Simulation summary

[HSE06 hybrid DFT] (100) Ca8Ga2Si surface in #12, film thickness 8.5 Å (remark: doubtful: it includes the strain energy of another functional's geometry): γ_surf = 0.69 J/m²
[r2SCAN meta-GGA] InGaZnO4 in R3m, (11-20) surface, 8.3 Å film: γ_surf = 1.25 J/m²
[r2SCAN meta-GGA] Sr3Rh4Zn2 in C2/m, (001) surface, 8.3 Å film: γ_surf = 1.04 J/m²
[PET-OMat-S (machine-learned potential)] KAuCdS2 in P2/c, (010) surface, 5.3 Å film: γ_surf = 0.40 J/m²